Simulation summary

amorphous form of InGaZnO4, O atom (bonded to 3 In and 1 Ga at 1.98 to 2.24 Å), defect-free, quenched sample 5 by HSE06 on r2SCAN geometries (remark: such values missed their lab check; a learned potential made the glass) -> quadrupole coupling C_Q of ¹⁷O 2.19 MHz